compound, theory, energy change from the start [eV]
"Si: silicon with 1 C, 1 O and 1 H added, in charge state −1, structure d929dd", PBEsol, -1.97